First-principles data

Task: estimate the HSE06@PBE result for a sheet of Cd2ZnCl6 (C2/m) (2 layers).
Answer: conduction band minimum below the vacuum level 3.7 eV

Q: What does r2SCAN give for Ge replacing P (Ge_P) (next to 4 Al) in ordered Ga₀.₂Al₀.₈P (I-4) (1 out of 15)?
A: The calculated largest energy gap near the Fermi level is 1.583 eV and the calculated electronic gap between occupied and empty levels is 0.000 eV.